Computed values

| Formula | Symmetry | Case | Functional | Remark | Formation energy [eV per atom] |
|---|---|---|---|---|---|
| MgY3C | Pm-3m | - | N12 | doubtful: it includes the strain energy of another functional's geometry | -0.1 |
| tetragonal Pd4AgAuSn2 | P4/mmm | 1 + 1 superlattice | DFT-HSE06 | doubtful: it includes the strain energy of another functional's geometry | -0.5 |
| rhombohedral CdZn5Se6 | R3 | - | DFT-PBEsol | - | -0.6 |
| orthorhombic Rh2CoAl3 | Cmmm | - | SevenNet-l3i5 (machine-learned potential) | - | -1.0 |
| orthorhombic Ta5V5Cu2 | Pmmm | 1 + 1 superlattice | DFT-r2SCAN | - | 0.1 |
| tetragonal NbAl | P4/mmm | - | r2SCAN+SOC | - | -0.3 |
| tetragonal LaLuV2O8 | I-4m2 | 1 + 1 superlattice | LAK | doubtful: it includes the strain energy of another functional's geometry | -3.3 |
| hexagonal CeCuSi | P63/mmc | - | MACE-MPA-0 (machine-learned potential) | - | -0.6 |